First-principles data

formula  symmetry  functional  reflectivity at 450 nm [%]  reflectivity at 550 nm [%]  reflectivity at 633 nm [%]  reflectivity at 650 nm [%]
Ga₅In₂Mg₅  C2/m, #12  DFT-r2SCAN  84  83  83  82
AuBa₂In₅  Cmcm, #63  DFT-r2SCAN  60  57  58  59